Calculated properties

Within HSE, the complex formed by W incorporated on the Hf sublattice and an O vacancy (W_Hf–V_O) in baddeleyite-type hafnium oxide (charge +1, spin 1/2, on the O site with 4 Hf at a mean 2.20 Å, about C1 symmetry, nucleus: Hf with 6 O at 2.03 to 2.25 Å, 3.38 Å from the atom with the most spin) (remark: hardly checked against measurements for such a metal; the isotropic part lacks core polarization) is found to have an isotropic ¹⁷⁷Hf hyperfine coupling a of -8.76 MHz and an axial ¹⁷⁷Hf hyperfine coupling b (A∥ = a + 2b) of -1.30 MHz.